TiNbPdZn (space group P4mm), (110) surface, 5.9 Å film
functional: vdW-DF-cx
E_vac − E_F: 3.72 eV

AgCu₃Ni₂Sn₂(11-20) (space group R-3m), 10.7 Å film
functional: DFT (LDA)
E_vac − E_F: 4.85 eV

Co5Al (space group P-62m), (10-10) surface, 11.2 Å film
functional: DFT-PBEsol
E_vac − E_F: 4.63 eV

IrPTe, (100) film, about 10 Å thick (on the ordered crystal's own axes)
functional: DFT-PBEsol
E_vac − E_F: 4.89 eV

VSn(10-11) (space group P6/mmm), 7.6 Å film
functional: r2SCAN+SOC
E_vac − E_F: 4.49 eV

PdGeS₃, Au_Pd center in a sheet, 1 in 4
functional: DFT-PBEsol
remark: doubtful
E_vac − E_F: 4.93 eV

MgLaIrGe₂(100) (space group I-4m2), 10.4 Å film
functional: DFT-r2SCAN
E_vac − E_F: 3.71 eV

Ru₂Ir₃Zn(101) (space group P4/mmm), 13.1 Å film
functional: DFT-r2SCAN
E_vac − E_F: 4.63 eV